Calculated properties

interstitial H near the interfaces of SiO2 on 4H-SiC(0001) and (000-1), 1.0 Å into the 4H-SiC from interface 1, the Si face, (0001), of 4H-SiC against SiO2, bonded to 1 C + 1 Si at charge +1, bonded to 3 Si at charge -1 by r2SCAN meta-GGA (remark: one site in one model; its depth differs with its charge; the same calculation in HSE06 missed its lab check) -> transition level above valence band of 4H-SiC (+1/-1) 1.49 eV